* HgZnSSe in P4/mmm: DFT-r2SCAN density of electronic states g(E) within roughly 0.2 eV on either side of the Fermi level 0.258 states/eV per atom, average Fermi velocity 6.301 10⁵ m/s